1. C occupying one O site near the interface between (001)-oriented bixbyite In₂O₃ and an amorphous Al₂O₃ overlayer, 6.2 Å into the bixbyite In2O3 from interface 1: HISS (remark: one site in one model; a metastable level in HSE06; the defect moves or rebonds away from this site; a nearby site is lower; a lower state of another sort isn't counted; includes a wider rearrangement of the stack; an unsure charge correction; the same calculation in HSE06 missed its lab check) +5/+4 ionization level above the VBM of bixbyite In₂O₃ 2.14 eV